DFT results

Ga2InB2P5 (Cm)
functional: MACE-MPA-0 (machine-learned potential)
G$_{Hill}$: 40.29 GPa
isotropic Young's modulus in the Voigt–Reuss–Hill (VRH) scheme: 103.6 GPa
Poisson's ratio (Voigt–Reuss–Hill average): 0.286
calculated Vickers hardness (empirical relation): 6.084 GPa
polycrystalline longitudinal sound velocity: 5.753 km s⁻¹
transverse wave speed c$_{T}$ in a polycrystalline solid: 3.150 km s⁻¹